Computed values

Within r2SCAN, BaRhTeO6 in P312 is found to have a Ba root mean square displacement (1D RMSD) at 298 K of 0.095 Å, a Rh root mean square displacement (1D RMSD) at 298 K of 0.070 Å, a Te root mean square displacement (1D RMSD) at 298 K of 0.070 Å and an O root mean square displacement (1D RMSD) at 298 K of 0.096 Å.
Within HSE06+SOC, holes in Ge5As2Te8 in P-3m1 is found to have a Seebeck coefficient (1e+18 cm⁻³ doping, 600 K) of 154 uV/K, a Seebeck coefficient (1e+19 cm⁻³ doping, 600 K) of 222 uV/K and a Seebeck coefficient (1e+20 cm⁻³ doping, 600 K) of 180 uV/K.
Within r2SCAN+rVV10, Pt2Te3 in R-3c is found to have an EFG V_zz (Pt) of 2.70 ×10²¹ V/m² and an asymmetry parameter η of the Pt EFG tensor of 0.00.
Within r2SCAN, Na3Au2Sn4 in C2/m is found to have an EFG V_zz (Au) of 39.0 ×10²¹ V/m², an asymmetry parameter η of the Au EFG tensor of 0.08, a size of the Au NMR quadrupolar coupling C_Q of 515 MHz and a position of the highest-frequency peak in the gold NQR spectrum of 258 MHz.
Within r2SCAN, the 197Au Mössbauer resonance in Mg3Au in P63/mmc is found to have a quadrupole splitting ΔE_Q of Au of -0.69 mm/s, an EFG V_zz (Au) of -6.51 ×10²¹ V/m² and an asymmetry parameter η of the Au EFG tensor of 0.00.
Ca2IrO4 in Pbca was studied in r2SCAN shifted to the HSE06 gap, where its direct absorption coefficient at 589 nm equals 48 per μm.
V3Rh3Pt2 in Immm was studied in r2SCAN, where its EFG V_zz (Pt) equals 4.24 ×10²¹ V/m² and its asymmetry parameter η of the Pt EFG tensor equals 0.78.
Within r2SCAN+rVV10, the 193Ir Mössbauer resonance in BaLaIr in R-3m is found to have a quadrupole splitting ΔE_Q of Ir of -0.75 mm/s, an EFG V_zz (Ir) of -4.88 ×10²¹ V/m² and an asymmetry parameter η of the Ir EFG tensor of 0.00.
Within HSE06, a complex of a substitutional Al atom and a substitutional B atom in diamond cubic silicon in Fd-3m is found to have an acceptor ionization energy (-/0) of 0.09 eV and a (-/0) charge transition level below the CBM of 1.06 eV.
CoNi4Ir2 in C2/m was studied in r2SCAN+SOC, where its μ_orb of Co (spins ∥ [302]) equals 0.083 Bohr magnetons, its μ_orb of Ir (spins ∥ [302]) equals 0.089 Bohr magnetons, its μ_orb of Co (spins ∥ [1 0 −4]) equals 0.100 Bohr magnetons and its μ_orb of Ir (spins ∥ [1 0 −4]) equals 0.107 Bohr magnetons.
Sb incorporated on the Ge sublattice in post-perovskite magnesium metagermanate in Cmcm (growth conditions giving the lowest defect formation energy) was studied in r2SCAN with HSE06 band edges (remark: further charges may be stable), where its midgap formation energy equals 0.09 eV.
Within r2SCAN+SOC, MoCrRh6 in P4/mmm is found to have an orbital moment per Cr atom (M ∥ c) of 0.003 Bohr magnetons, a μ_orb of Mo (spins ∥ [110]) of -0.013 Bohr magnetons and a μ_orb of Cr (spins ∥ [110]) of -0.001 Bohr magnetons.
Within r2SCAN with HSE06 band edges, Nb incorporated on the Ti sublattice in BaMg3TiN4 in Cm (remark: further charges may be stable) is found to have a (0/+) charge transition level above the VBM of 2.79 eV and a donor ionization energy (0/+) of 0.53 eV.
Within r2SCAN+SOC, FePd3 in I4/mmm is found to have a μ_orb of Fe (spins ∥ a) of 0.068 Bohr magnetons.
KTlHgSnTe4 in I222 was studied in r2SCAN+rVV10, where its rms displacement u_rms of K along [100] at T = 298 K equals 0.150 Å, its b-axis RMS displacement of K at 298 K equals 0.166 Å, its square root of the c-axis mean-square displacement (MSD) of K at 298 K equals 0.145 Å, its rms displacement u_rms of Tl along [100] at T = 298 K equals 0.153 Å, its b-axis RMS displacement of Tl at 298 K equals 0.183 Å and its square root of the c-axis mean-square displacement (MSD) of Tl at 298 K equals 0.252 Å.
Within HSE06, a single vacancy in orthorhombic black phosphorus is found to have a (-/0) charge transition level below the CBM of 0.51 eV.
Within r2SCAN, AuF4 in Fdd2 is found to have an Au root mean square displacement (1D RMSD) at 298 K of 0.113 Å and a F root mean square displacement (1D RMSD) at 298 K of 0.157 Å.
Within r2SCAN+SOC, Ca4SiN4 in P21/c (remark: The holes are so heavy that they may hop rather than move in bands, which the calculation assumes) is found to have an intrinsic S at T = 900 K (DOS scattering model) of -1007 uV/K.
Within r2SCAN+SOC, LaCoNiSi2 in I-4m2 is found to have a magnetocrystalline anisotropy constant of -0.53 MJ/m³ and an E_MAE of -0.27 meV per magnetic atom.
Fe2GaSi in P4/mmm was studied in r2SCAN, where its paramagnetic Curie temperature θ_p equals 6.5 K.
Cu2HgSnSe3S in Cm was studied in GW (G0W0 from HSE06), where its calculated E_g equals 0.5 eV.
Within r2SCAN with HSE06 band edges, Mg incorporated on the Ga sublattice in ordered Ga0.5Al1.5O3 in P-1 (growth conditions giving the lowest defect formation energy) (remark: further charges may be stable) is found to have a midgap formation energy of 1.02 eV.
W on Nb's site in RbNbO3 in P4mm (in the growth that favours it most) was studied in r2SCAN with HSE06 band edges (remark: further charges may be stable), where its formation energy at the VBM for charge state +1 equals -2.23 eV and its formation energy at the VBM for charge state 0 equals 0.82 eV.
CaIrGaSn in Cmc21 was studied in r2SCAN, where its EFG V_zz (Ir) equals -8.50 ×10²¹ V/m² and its asymmetry parameter η of the Ir EFG tensor equals 0.70.
Within r2SCAN, Eu7Au3 in P63mc is found to have an EFG V_zz (Au) of 13.5 ×10²¹ V/m², an asymmetry parameter η of the Au EFG tensor of 0.05, a size of the Au NMR quadrupolar coupling C_Q of 178 MHz and a position of the highest-frequency peak in the gold NQR spectrum of 89.2 MHz.
BaSrCu2O4 in P4/mmm was studied in r2SCAN, where its antiferromagnetic-to-paramagnetic transition temperature equals 155 K, its mean-field critical temperature equals 310 K and its velocity of the slowest spin waves equals 21 km/s.
A native O interstitial in Ba3Sc4O9 in R-3m was studied in r2SCAN with HSE06 band edges (remark: further charges may be stable), where its (2-/0) charge transition level above the VBM equals 1.76 eV and its (2-/0) charge transition level below the CBM equals 3.20 eV.
Within r2SCAN, AlAs (001) with an AuSn overlayer is found to have a γ_int of 0.71 J/m^2.
CsCaHgCl5 in C2/c was studied in r2SCAN+rVV10, where its EFG V_zz (Hg) equals -11.6 ×10²¹ V/m², its asymmetry parameter η of the Hg EFG tensor equals 0.60, its size of the Hg NMR quadrupolar coupling C_Q equals 109 MHz and its position of the highest-frequency peak in the mercury NQR spectrum equals 57.6 MHz.
Within r2SCAN+rVV10 with HSE06 band edges, a film of Bi2Se3O10 (11-1) [C2/c] on ZrO2 (110) [P21/c] (remark: this method missed its lab check) is found to have a conduction band offset of the film with respect to the substrate of -1.20 eV.
PbI2 on SbI3 was studied in r2SCAN+rVV10 with HSE06 band edges, where its conduction band offset of the top layer with respect to the bottom layer equals -0.295 eV.
Within r2SCAN with HSE06 band edges, N incorporated on the O sublattice in LaYZn2As2O2 in P4mm (growth conditions giving the lowest defect formation energy) is found to have a midgap formation energy of 0.58 eV.